Computed values

* the reaction Al(Me-amd)Cl2* → AlCl2* + Me-amd* on Al/Ru-terminated RuAl(110), Me-amd: N,N'-dimethylacetamidinate: rev-vdW-DF2 Al-N separation at the saddle point for the dissociating bond 2.61 angstrom, magnitude of the imaginary vibrational wavenumber at the saddle point, slab kept rigid 8 cm⁻¹, net QTAIM charge on the adsorbate in the transition state -0.67 e, ZPE difference between transition state and initial state -0.02 eV